| Compound | Symmetry | Method | Formation enthalpy [eV atom⁻¹] |
|---|---|---|---|
| ScZrN | P3m1 | r²SCAN | -1.36 |
| Ca2BiF | P21/c | r2SCAN+rVV10 | -2.27 |
| RaMnCl5 | Cc | r2SCAN+U+rVV10 | -1.97 |
| Hf2ZrIrAg2Al3 | Amm2 | r²SCAN | -0.50 |
| RbNa3Pa4S12 | Im-3 | r2SCAN+rVV10 | -1.70 |
| Mg2ZrZn9 | R-3m | r²SCAN | -0.16 |
| SrAuTeO6 | C2 | r²SCAN | -1.27 |
| ThCo2As2 | P4/nmm | r²SCAN | -0.77 |
| Zr2N | I41/amd | r²SCAN | -1.38 |
| CaPd4Ga8 | I4/mmm | r²SCAN | -0.52 |
| Rb2TlCaCl5 | P4/mmm | r2SCAN+rVV10 | -2.18 |
| La2Rh4InGa3 | P-4m2 | r²SCAN | -0.83 |
| BaCaPCl | R3m | r2SCAN+rVV10 | -1.94 |
| K2TlNpCl6 | P21/c | r2SCAN+U | -2.10 |
| Mg16Al12S | R3m | r²SCAN | -0.03 |
| FeNiPdPt | I-4m2 | r²SCAN | -0.20 |